DFT results

formula  space group  case  theory  computed E_g (direct) [eV]
GeTiO4  I41md  on the lattice of GeSiO4  PBEsol+U  1.888